Calculated properties

[ωB97M-V//ωB97X-D3(BJ)] gaseous Ir(CO)3: ground-state spin multiplicity = 2
[ωB97M-V//PBE0-D3(BJ)] gaseous [RhCl(PF3)2]2: ground-state spin multiplicity = 1
[ωB97M-V//ωB97X-D3(BJ)] gaseous RhCl2Br⁻, anion of: bromodichlororhodium (remark: a ground state's spin is unsure): ground-state spin multiplicity = 4
[ωB97M-V//ωB97X-D3(BJ)] gaseous Mo(iPrCp)2, name: bis(isopropylcyclopentadienyl)molybdenum: ground-state spin multiplicity = 3
[ωB97M-V//ωB97X-D3(BJ)] gaseous ZrCp(NMe2), name: (cyclopentadienyl)(dimethylamido)zirconium: ground-state spin multiplicity = 3
[ωB97M-V//ωB97X-D3(BJ)] gaseous W(C2H4)(CO)5⁻, anion of: pentacarbonyl(ethylene)tungsten (remark: the ion is at best metastable): ground-state spin multiplicity = 2
[ωB97M-V//ωB97X-D3(BJ)] gaseous CoH(CO)2: ground-state spin multiplicity = 3
[ωB97M-V//ωB97X-D3(BJ)] gaseous WSCl2, name: dichlorosulfidotungsten (remark: a ground state's spin is unsure): ground-state spin multiplicity = 3